DFT results

1. ReCo2Be20 (space group Fd-3m), along: 1 0 0: r2SCAN ideal tensile strength (ITS) 38.4 GPa, elongation at peak tensile stress 28 %